Computed values

At the r²SCAN+rVV10 with PBEsol's Born charges and ε∞ level, an anatase TiO₂ supercell of 16 formula units with 1 Ba and 2 Ta substituting for Ti (minimum-energy configuration among those examined, no residual stress, sp. gr. P1, anatase parent-cell axes (a ≤ b), monodomain at constant strain and 0 K) (remark: this method missed its lab check; the cell is polar, so this may be a frozen ferroelectric's response) shows a mean static permittivity of 34.2, a static permittivity along a of 37.0, a static permittivity along b of 43.8 and a static permittivity along c of 21.8.
At the PBEsol level, the noncentrosymmetric orthorhombic Pca2₁ polymorph of HfO₂ (+3% biaxial strain in the (001) plane of the film) (remark: not checked against measurements) shows a mean static permittivity (at fixed strain) of 26.7, a static permittivity normal to the film (at fixed strain) of 26.0, a mean optical permittivity of 5.12, a static permittivity along the long axis a (at fixed strain) of 21.8, a static permittivity along b (at fixed strain) of 32.2 and a static permittivity along the polar axis c (at fixed strain) of 26.0.
At the r²SCAN+rVV10 level, polar orthorhombic (space group No. 29) ZrO₂ co-substituted with La (6.25% of cation sites) and Al (6.25% of cation sites) plus compensating O-site vacancies (3.12% of O sites) (zero pressure, one Zr₂₈La₂Al₂O₆₂ SQS) (remark: the polar phase is strongly distorted; linear only in small fields) shows a mean static permittivity (at fixed strain) of 32.9, a static permittivity along the long axis a (at fixed strain) of 21.8, a static permittivity along b (at fixed strain) of 30.6 and a static permittivity along the polar axis c (at fixed strain) of 46.3.
According to PBEsol, monoclinic (P21/c) HfO2 with La on 12.5% of the cation sites and W on 6.25% of the cation sites (stress-free, one quasi-random Hf26La4W2O64 cell) (remark: the monoclinic phase is strongly distorted) has a mean static permittivity (at fixed strain) of 26.8, a lowest principal static permittivity (at fixed strain) of 18.8, a middle principal static permittivity (at fixed strain) of 29.1 and a highest principal static permittivity (at fixed strain) of 32.4.